Computed values

Q: What does r2SCAN give for LiNbMoO$_6$ (lithium niobium molybdenum oxide) (P$\bar{4}$)?
A: The volume is 11 Å3/atom.

Task: estimate the r²SCAN+U result for CaMnO2 (C2/c).
Answer: volume 12 Å3/atom

Q: What does r2SCAN give for Na$_2$Cu$_2$IrO$_6$ (sodium copper iridium oxide) (C2/m)?
A: The volume is 12 Å3/atom.

Q: What does r²SCAN+rVV10 give for CaCdSb$_2$ (calcium cadmium antimonide) (Imm2)?
A: The volume is 27 Å3/atom.